First-principles data

Within DFT-PBEsol, monoclinic La2Sn2S3OCl2 (Pm) is found to have a static εr of 12.1.
triclinic GaPSSe3 (P1) was studied in DFT-PBEsol, where its static εr equals 10.6.